DFT results

Gd2ZnO4 in C2/m, #12 / HSE06 / computed bandgap energy: 4.6 eV